AgHgSbSe2 [No. 11], holes by r2SCAN + spin-orbit coupling (remark: The undoped crystal's own electrons and holes change the coefficient by 10 μV/K or more up to 10¹⁸ per cm³ at 300 K, up to 10¹⁹ at 600 K and up to 10²⁰ at 900 K, and the second set's often at heavier doping and lower temperature too. Those values, of which some even have their sign reversed, hang on the gap, and on giving electrons and holes the same relaxation time. r2SCAN usually makes a gap too narrow. HSE06 gives these bands a gap of 0.33 eV) => highest power factor over relaxation time (with a coefficient of at least 100 microvolt per K, 300 K) 8.7 ×10¹⁰ W/(m K² s), highest power factor over relaxation time (with a coefficient of at least 100 microvolt per K, 600 K) 37 ×10¹⁰ W/(m K² s)
orthorhombic barium disilicide [No. 62], at 600 K by r²SCAN => lattice thermal conductivity within one 100 nm grain (a) 0.57 W/(m K), lattice thermal conductivity within one 100 nm grain (b) 0.68 W/(m K), lattice thermal conductivity within one 100 nm grain (c) 0.62 W/(m K)
Cl5NaSn2 [No. 58] by r2SCAN+rVV10 => vibrational free energy (50 K) 23 meV/atom, vibrational free energy (100 K) 17 meV/atom, vibrational free energy (200 K) -9 meV/atom, vibrational free energy (298 K) -46 meV/atom, vibrational free energy (600 K) -203 meV/atom, vibrational free energy (1000 K) -472 meV/atom
sodium tetraiodoaluminate [No. 62] by r2SCAN+rVV10 => rms displacement at 298 K (Na, a) 0.199 Å, rms displacement at 298 K (Na, b) 0.297 Å, rms displacement at 298 K (Na, c) 0.215 Å, rms displacement at 298 K (Al, a) 0.162 Å, rms displacement at 298 K (Al, b) 0.172 Å, rms displacement at 298 K (Al, c) 0.169 Å